Calculations on ordered RbNa0.5Li0.5Te (space group P-4m2, No. 115) with DFT-r2SCAN yield a bulk modulus K of 18 GPa. With GAM, we obtain for MgYAl4 (space group P-3m1) (remark: doubtful: it includes the strain energy of another functional's geometry) an E_f of -0.14 eV/atom. With r2SCAN+SOC, we obtain for ZnAg2Ca2 (space group C2/m, No. 12) a calculated band-gap energy of 0.00 eV. With r2SCAN+SOC, we obtain for Mo-site Nb (Nb_Mo) in ordered TaW0.5Mo0.5 (space group F-43m, No. 216) (1 in 8) an electronic DOS in a window of about ±0.4 eV centered on the Fermi energy of 0.766 states/eV per atom. Calculations on Pd substituting for Si in Fe2Si (space group P-3m1) (1 in 12) with DFT (LDA) (remark: doubtful: it includes the strain energy of another functional's geometry) yield a substitution energy of 2.55 eV. Calculations on an isolated sheet of MnGeTe3 (space group R-3, No. 148) (2 layers) with DFT (LDA) yield a magnetization M of 0.71 Bohr magnetons per atom. Calculations on Nb2HgTl5S8 (space group C2, No. 5) (close pair) with rMS-RPBEl (remark: doubtful: it includes the strain energy of another functional's geometry) yield a pair interaction energy (negative = attractive) of -0.930 eV. Calculations on Co2PdPt3Si6 (space group Pmm2, No. 25) with PET-OMat-S (machine-learned potential) yield a shear modulus (VRH average) of 66.41 GPa, a Hill-averaged Young's modulus of 177.4 GPa, a highest zone-center phonon frequency of the computed cell of 402.3 1/cm, a Poisson's ratio (Voigt–Reuss–Hill average) of 0.335, a longitudinal wave speed cL in a polycrystal of 5.191 km s⁻¹ and a polycrystalline shear wave velocity of 2.583 km s⁻¹. With PBEsol0, we obtain for ordered Al1.5Ga0.5Ge2O7 (space group P1, No. 1) a calculated band-gap energy of 5.99 eV. Calculations on a (110) slab of Mn2TaGe (space group Fm-3m, No. 225) (6.2 Å film) with r2SCAN+rVV10 yield a surface energy σ of 1.83 J m-2. With r2SCAN+D3(BJ)-ATM, we obtain for a (010) slab of NbVO4 (space group C2/c, No. 15) (10.0 Å film) an E_vac − E_VBM of 5.27 eV. Calculations on VHf2Se6 (space group R-3, No. 148) with r2SCAN+D3(BJ)+SOC yield a magnetization M of 0.13 Bohr magnetons per atom. With AM05, we obtain for Al4In10SiSb13 (space group P1, No. 1) a calculated ε(lowest unoccupied) − ε(highest occupied) of 0.000 eV. Calculations on a neutral missing Pd atom (v_Pd) (site 2 of 2) in Pd4GeSe8 (space group R-3m, No. 166) (26-atom cell) with vdW-DF-C09 yield an electronic DOS in a window of about ±0.4 eV centered on the Fermi energy of 0.482 states/eV per atom. With SevenNet-l3i5 (machine-learned potential), we obtain for Al-site Si (Si_Al) in C15 Al2Sc (space group Fd-3m, No. 227) (1 in 16) a substitution energy of -0.16 eV. Calculations on a (100) slab of MoYN3 (space group Ama2, No. 40) (5.6 Å film) with r2SCAN+SOC yield an E_vac − E_VBM of 4.40 eV. Calculations on a neutral S vacancy (site 2 of 5) in Cd8S7Se (space group Pmm2) (32-atom cell, from the pure elements) with r2SCAN+D3(BJ)-ATM yield a defect formation enthalpy ΔHf of 3.24 eV. Calculations on AlAg3La (space group I4mm, No. 107) with PET-OMAD-S (machine-learned potential) (remark: doubtful: it relaxed to a cell whose proportions differ from the given one's by over 8%) yield an E_f of -0.23 eV/atom. With MACE-MPA-0 (machine-learned potential), we obtain for RhNi2Mo2Mg (space group I4mm, No. 107) a polycrystalline shear wave velocity of 2.908 km s⁻¹ and a Debye temperature (elastic) of 401.7 K. Calculations on Ba2ZrMnO6 (space group Fm-3m) with MACE-MPA-0 (machine-learned potential) (remark: not the ground state) yield a shear modulus (VRH average) of 77.16 GPa, a Hill-averaged Young's modulus of 193.6 GPa, an elastic modulus C11 of 223.4 GPa, an elastic modulus C12 of 85.71 GPa, an elastic modulus C44 of 83.27 GPa and a highest zone-center phonon frequency of the computed cell of 635.0 1/cm. Calculations on Pd substituting for Y in YVO4 (space group I41/amd) (1 in 8) with r2SCAN+rVV10 yield a M_tot per cell of 1 μ_B and a maximum local spin moment of 0.590 μ_B. Calculations on a (100) slab of NbCoGe2 (space group P4/nmm, No. 129) (3.7 Å film) with DFT-HSE06 yield a WF of 4.34 eV. With DFT-HSE06, we obtain for Te-site As (As_Te) (site 1 of 3) in AlHg2CuTe4 (space group Pmn2_1, No. 31) (6.25% As) (remark: doubtful: the k-mesh, or the interpolation on it, may be too coarse) a calculated largest spacing between adjacent energy levels near the Fermi level of 0.952 eV. With HISS+SOC, we obtain for a (100) slab of Ga2CaSiN4 (space group I-42m, No. 121) (4.9 Å film) a calculated smallest valence-to-conduction band gap at the same k-point of 1.732 eV. With DFT-r2SCAN, we obtain for a neutral missing Rh atom (v_Rh) in Pt2Rh (space group I4/mmm, No. 139) (27-atom cell) an electronic DOS in a window of about ±0.4 eV centered on the Fermi energy of 1.426 states/eV per atom. Calculations on Cd2GeSe4 (space group I-42m, No. 121) with PET-MAD-S 1.6 (machine-learned potential) yield a lowest zone-center optical phonon frequency (negative if imaginary) of 54.56 1/cm. Calculations on In-site Pb (Pb_In) (next to 9 In) in In8Co (space group P31m, No. 157) (1 in 24) with DFT-PBEsol yield an electronic DOS in a window of about ±0.4 eV centered on the Fermi energy of 0.477 states/eV per atom. With DFT-PBEsol, we obtain for S-site P (P_S) in Pb3Zr5S (space group P6_3/mcm, No. 193) (1 in 4) an electronic DOS in a window of about ±0.4 eV centered on the Fermi energy of 0.545 states/eV per atom. Calculations on a neutral missing As atom (v_As) (site 4 of 5) in ordered In0.875Ga0.125As0.875Sb0.125 (space group Cm, No. 8) (32-atom cell, from the pure elements) with PET-MAD-S 1.6 (machine-learned potential) yield a defect formation enthalpy ΔHf of 2.61 eV. With DFT-r2SCAN, we obtain for NiZr4P (space group P4/mcc, No. 124) an average volume per atom of 18.6 Å^3/atom. With PET-OMAD-S (machine-learned potential), we obtain for SnZnRhRu (space group F-43m, No. 216) a lowest zone-center optical phonon frequency (negative if imaginary) of 177.3 1/cm. With DFT-PBEsol, we obtain for a (110) slab of ThSe (thorium monoselenide) (space group Pm-3m, No. 221) (20.4 Å film) an electronic DOS in a window of about ±0.2 eV centered on the Fermi energy of 0.894 states/eV per atom.